Calculated properties

crystal; space group; case; method; remark; result
monoclinic hafnium oxide; P2₁/c; Al_Hf–Al_Hf pair, total magnetization (μB): 1 for q = +1, 0 for q = 0; r²SCAN + one-dimensional multiphonon theory with HSE06 coupling; "the same atoms are lower as another defect; the host also self-traps holes; from an extrapolated curve; such values missed their lab check badly, and real capture can be far faster"; direct multiphonon capture cross-section at 300 K (hole capture at charge 0) 1.3e-17 cm²
amorphous indium gallium zinc oxide with an atomic ratio of In:Ga:Zn = 2:1:2; -; "O atom (bonded to 3 In; 3.94 Å from the defect) at interstitial H (charge +1; as a hydroxyl; nearest metals Zn at 2.5 Å, In at 2.7 Å, Zn at 2.7 Å, In at 2.8 Å and In at 3.5 Å)"; LAK on r²SCAN geometries; "such values missed their lab check; a learned potential made the glass; includes a lasting rearrangement of the glass; the sign means little, as η is near 1"; quadrupole coupling C_Q of ¹⁷O -2.64 MHz
cubic dysprosium oxide; -; Ruᵢ center, μi = μi(pure element) for every species; rev-vdW-DF2 with HSE06 band edges; "a lower state may be missing; the guest's 4f shell is frozen; not checked against measurements"; "formation energy with Fermi level in mid gap 3.23 eV; most stable charge with Fermi level in mid gap 2 e"
lutetium-doped tetragonal HfO₂ (space group P42/nmc) with Lu on 6.25% of its cation sites and compensating vacancies on 1.56% of its O sites; -; εxx = εyy = -2% referred to the polar phase's (111) plane, this phase's own lowest-energy orientation, one SQS realization, Hf₃₀Lu₂O₆₃; HSE06 on r²SCAN+rVV10 geometries; "the same calculation in r2SCAN+rVV10 missed its lab check; the tetragonal cell is distorted, and is tetragonal only on average"; energy relative to the polar Pca21 film 8.7 meV per formula unit
Al₃Hf; I4/mmm; free-standing [100] NW (diameter 1.15 nm), D0₂₂ structure, 24 atoms per repeat, Al₁₈Hf₆; RPBE on rescaled r²SCAN geometries; "this method missed its lab check on elements' work functions; partly reconstructed from the ideal cut"; work function 3.79 eV
2H-phase WS₂ (P63/mmc) with 1% Cl-for-S substitution (dopant concentration 3.7×10²⁰ cm⁻³); -; bulk layered host, neutral dopants in periodic supercell geometry, lattice held at undoped r2SCAN+rVV10 values, site sym. m, w/o SOC; r²SCAN on r²SCAN+rVV10 geometries; "not checked against measurements; another form is close in energy, and other methods may prefer it"; "shift of the valence band edge on doping (aligned at the host's cores) -0.008 eV; spectral weight kept by the valence band edge 99 %; share of the valence band edge on Cl 0.1 %; spin splitting of the valence band edge (minority minus majority) 0.009 eV; shift of the conduction band edge on doping (aligned at the host's cores) -0.031 eV; spectral weight kept by the conduction band edge 80 %"
GaSb(110) surface without adsorbates; -; "reaction Si2H6(g) → SiH3* + SiH3* (dissociative adsorption; SiH3 goes to the Sb atom and SiH3 to the Ga atom) at two bonded surface atoms (bare Ga and bare Sb), lateral cell area of 1.58 nm²"; rev-vdW-DF2//r²SCAN+rVV10; r2SCAN+rVV10 missed its lab check on barriers; "activation barrier (from the adsorbed state) 1.53 eV; transition-state energy (relative to the separated reactants) 1.05 eV; reverse barrier 1.76 eV; overall barrier (largest rise from any state to a later one) 1.53 eV"
titanium diboride (TiB₂); P6/mmm; vacancy-mediated migration of Ca, substituting for Ti, as a complex with a vacant Ti site; RPBE on r²SCAN geometries; "not checked against measurements; activation energies built on it missed their lab check"; "migration barrier (within the (001) plane) 5.56 eV; upper bound on the migration barrier (in all three dimensions) 9.05 eV; top of the highest hop in which the guest moves (above the lowest guest-vacancy pair) 3.36 eV"
one Hf atom on free-standing monolayer 1T-TiS2 with one S vacancy in the upper face; -; where it lands from below; r²SCAN+rVV10; the atom pulls one of the sheet's from its place; "Bader charge of Hf 1.70 e; Hirshfeld moment of Hf 0.64 μB; net spin moment 0.08 μB; shortest Hf-S distance 2.31 Å; shortest Hf-Ti distance 3.35 Å"
gallium nitride (GaN); -; Pt_Ga center, charge -1, spin 1, about C3v symmetry, nucleus: Ga with 4 N at 1.90 to 1.96 Å, 3.42 Å from the atom with the most spin, mean of 3 alike; hybrid DFT (HSE06); the isotropic part lacks core polarization; "isotropic ⁶⁹Ga hyperfine coupling a -15.6 MHz; axial ⁶⁹Ga hyperfine coupling b (A∥ = a + 2b) 0.58 MHz"
gaseous SnH2(NCMe); -; name: (acetonitrile)dihydridotin; G0W0@ωB97X-D3(BJ)//ωB97X-D3(BJ); not checked against measurements; "binding energy of occupied level 8 (counted from the highest, with levels of like energy grouped) 18.5 eV; binding energy of occupied level 9 (counted from the highest, with levels of like energy grouped) 26.0 eV; binding energy of occupied level 10 (counted from the highest, with levels of like energy grouped) 29.9 eV"
silicon (Si); -; Au_Si–N_Si pair, lowest-energy configuration for each charge state; hybrid DFT (HSE06); -; "change in formation energy at a hydrostatic volume change of -1.5% (charge -1, Fermi level at the valence band top) -174 meV; change in formation energy at a hydrostatic volume change of +1.5% (charge -1, Fermi level at the valence band top) 157 meV; change in formation energy at -2% biaxial strain in the (001) plane in the most favourable orientation (charge -1, Fermi level at the valence band top) -524 meV; change in formation energy at +2% biaxial strain in the (001) plane in the most favourable orientation (charge -1, Fermi level at the valence band top) -30 meV; change in formation energy at -1% strain under uniaxial stress along [110] in the most favourable orientation (charge -1, Fermi level at the valence band top) -223 meV; change in formation energy at +1% strain under uniaxial stress along [110] in the most favourable orientation (charge -1, Fermi level at the valence band top) -18 meV"
bare Nb(110); -; ordered monolayer of the phosphonic acid C4H11O3P (R-PO(OH)2 → RPO3H* + ½ H2, R = butyl); r²SCAN+rVV10 on rev-vdW-DF2 geometries; this kind of calculation missed its lab check; packing density with the lowest energy per molecule (out of 3.72, 4.34 and 5.21) 4.34 molecules/nm²
(001)-oriented SrTiO₃/SrZrO₃ perovskite superlattice; -; layers alternately 1 and 3 cation planes thick, stress-free, Pc space group; HSE06 on r²SCAN+rVV10 geometries; not checked against measurements; calculated band gap 4.54 eV
ZnS(110) (B3 structure) with a partially dissociated H₂S layer (1:1 with surface Zn, one-third present as SH + H); -; "band of the bend of SH bonded to three Zn (the higher in wavenumber of 2 such; one mode per cell) at the reacting site before the step S-H* + HfCl4 → S-HfCl3* + HCl, A_cell = 1.2 nm²"; r²SCAN+rVV10; -; "harmonic wavenumber 603 cm-1; harmonic wavenumber with D in place of H 437 cm-1"
amorphous Ga-Zn-O with Ga:Zn = 5:1; -; "Ga atom (bonded to 5 O; 2.51 Å from the defect) at interstitial H (charge -1; as a hydroxyl; nearest metals Zn at 2.5 Å, Ga at 2.5 Å, Zn at 2.6 Å, Ga at 2.8 Å and Ga at 3.0 Å)"; DFT (r2SCAN); "not checked against measurements; a learned potential made the glass; metals trap two of the electrons; without the cell's charged background, about 0.2 eV higher per unit of positive charge; with the core hole its sign may differ"; "initial-state Ga 1s binding-energy shift (relative to its element's mean in the defect-free film) 0.05 eV; initial-state Ga 1s binding-energy shift (relative to the same atom without the defect) 0.21 eV"
*CH₃CH(CH₃)OH → *CH₃CH(CH₂)OH + *H on CH₃*-precovered Ru(0001), 5.9 CH₃* nm⁻²; -; lateral cell area: 1.02 nm²; harmonic transition-state theory on RPBE//rev-vdW-DF2; "may be too fast, as any rise to the separated fragments isn't counted; the reactant is unbound in this method, so this means little"; "log10 of the forward rate constant in s⁻¹ (200 °C) 0.8; log10 of the forward rate constant in s⁻¹ (300 °C) 2.7; log10 of the forward rate constant in s⁻¹ (400 °C) 4.1"
near-interface In vacancy at Al₂O₃ on In-terminated InP(001); -; at 6.5 Å into InP off interface 1, the cation-terminated InP (001) upper face bordering Al₂O₃, with bonds to 4 P; DFT (r2SCAN); "one site in one model; one charge is only metastable; the defect moves or rebonds away from this site; the same calculation in HSE06 missed its lab check"; transition level above valence band of InP (0/-1) 1.09 eV
HfSiO4; I41/amd; F on O's site next to Y on Hf's site, charge -1, spin 1/2, about Cs symmetry, nucleus: Si with 3 O at 1.63 to 1.64 Å and 1 F at 1.95 Å, with the most spin; PBEsol on HSE06 geometries; this charge is never the stable one; net spin on the atom (in its Voronoi cell) 0.378 electrons
orthorhombic Hf₀.₅Zr₀.₅O₂(100) slab supported on non-crystalline SiO₂; -; "added Cl atom (bonded to 1 Zr at 2.45 Å and 2 Hf at 2.52 to 2.84 Å; 0.6 Å into the orthorhombic Hf0.5Zr0.5O2 from the interface) at an O vacancy with added Cl (charge -1; 0.6 Å into the orthorhombic Hf0.5Zr0.5O2 from the interface) in a stack"; PBEsol ΔSCF on HSE06 geometries; "atoms' shifts narrowly missed their lab check; one small model of the interface; the alloy is an ordered stand-in"; core-level Cl 2p3/2 binding energy (from the valence band maximum of orthorhombic Hf0.5Zr0.5O2, calibrated to one measured line) 196.98 eV
zinc-blende boron arsenide; -; Mn_B center, lowest-energy configuration for each charge state; hybrid DFT (HSE06); "a charge isn't stable at this strain; not checked against measurements"; "transition level above the valence band top at +2% biaxial strain in the (001) plane in the most favourable orientation (+1/0) -0.252 eV; transition level above the valence band top at -1% strain under uniaxial stress along [110] in the most favourable orientation (+1/0) -0.081 eV"
clean Ag(111) single-crystal surface; -; ordered monolayer of the phosphonic acid C12H11O3P (R-PO(OH)2 → RPO3H* + ½ H2, R = biphenyl-4-yl), coverage 3.47 molecules nm⁻², 1 per surface cell; BEEF-vdW on rev-vdW-DF2 geometries; not checked against measurements; "reaction energy per molecule (from the uncoated surface and the gas, negative if favourable) -1.17 eV; work function of the uncoated surface 4.68 eV"
cubic BN (F-43m) with Se on 3.12% of the N sites (2.7×10²¹ cm⁻³); -; periodic array of neutral dopants, at the undoped r2SCAN lattice, no spin-orbit coupling; DFT (r2SCAN); not checked against measurements; number of free electrons per dopant 1
polar Pca2₁ ZrO₂ with cation-site fractions of 6.25% La and 6.25% Ta; -; (001) layer under equibiaxial strain of 0%, one Zr₂₈La₂Ta₂O₆₄ special quasi-random cell, domain-wall-free switching through Pbcm with oxygen displaced across the cation layers; DFT-PBEsol; "the same calculation in r2SCAN+rVV10 missed its lab check; real films switch at far lower fields"; "intrinsic coercive field from the path's steepest slope (forward) 14.4 MV/cm; intrinsic coercive field from the path's steepest slope (backward) 14.3 MV/cm"
clean (1̄11) surface of monoclinic ZrO₂; -; ordered monolayer of the carboxylic acid C8H8O2 (R-COOH → RCOO* + H*, R = benzyl, H* on a surface anion); optB88-vdW on rev-vdW-DF2 geometries; this kind of calculation missed its lab check; packing density with the lowest energy per molecule (out of 2.25 and 4.51) 2.25 molecules/nm²
amorphous In-Ga-Zn oxide (In:Ga:Zn = 3:1:2); -; "H atom (neighbours In at 1.87 Å (which has 4 O), In at 1.90 Å (5 O); nearest O at 2.32 and 2.37 Å) at an O vacancy with one H 3.6 Å away (charge -1; as H on metal; the missing O was bonded to 3 In and 1 Ga; the metals nearest to the vacant site are Zn at 1.5 Å, Ga at 1.6 Å, In at 2.5 Å, Zn at 2.8 Å and Zn at 3.5 Å)"; LAK on r²SCAN geometries; "such values missed their lab check, which had only other elements; a learned potential made the glass; it may ionize in a larger cell; metals trap two of the electrons, and in HSE06 such forms are almost never as stable as charge +1"; "quadrupole coupling C_Q of ²H 0.052 MHz; field-gradient asymmetry η 0.44"
N_O with added H near the a-SiO₂/a-InGaZnO₄ interface; -; distance from interface 1 into the amorphous InGaZnO₄: 6.5 Å; HISS; "one site in one model; not checked against measurements"; "binding energy (positive if bound) relative to a free H atom (charge 0 before and after) 4.41 eV; binding energy (positive if bound) relative to a free H atom (Fermi level at the CBM of amorphous InGaZnO4) 3.31 eV"
aluminum nitride (AlN); -; Co_Al center, charge +1, spin 5/2, about C3v symmetry, nucleus: Al with 4 N at 1.88 to 1.92 Å, 3.13 Å from the atom with the most spin, mean of 6 alike; hybrid DFT (HSE06); the isotropic part lacks core polarization; "principal ²⁷Al hyperfine value (smallest in size) 0.07 MHz; principal ²⁷Al hyperfine value (middle in size) 0.42 MHz; principal ²⁷Al hyperfine value (largest in size) 2.68 MHz"
Sn-doped GaN (P63mc, 6.25% of N sites substituted, 2.7×10²¹ cm⁻³); -; periodic neutral impurities, r2SCAN lattice of the undoped host, spin-orbit coupling neglected; DFT (r2SCAN); not checked against measurements; calculated change in the band gap on doping (between the host-like band edges) 0.073 eV
gas-phase pre-insertion complex of MoBr₄ and SiF₂ leading to Mo(SiBrF₂)Br₃; -; on the triplet surface; PW6B95-D3(BJ)//ωB97X-D3(BJ); not checked against measurements; enthalpy at 298 K relative to the separated reactants -24.7 kJ/mol
bare Ta(110); -; "Cl atom (bonded to 3 Ta of the surface; one of 2 alike) of reacted SiHCl3 (split into ClSi (on Ta), H (on Ta) and 2 × Cl (on Ta)), coverage 0.81 per nm²"; r²SCAN+rVV10; other products may be lower; "shortest bond length Cl-Ta (to the surface) 2.52 Å; longest bond length Cl-Ta (to the surface) 2.64 Å; height above the adsorbate-free surface's top heavy atom 1.9 Å"
bixbyite indium oxide; Ia3̄; Na_In center, at the In site with 6 O neighbors (average distance 2.19 Å), spin moment 1 μB in the +1 charge state and 0 μB in the 0 charge state; hybrid DFT (HSE06); "the same atoms are lower as another defect; the host also self-traps holes; such energies were too low in their lab check"; vertical photoionization energy (hole release from charge +1) 1.59 eV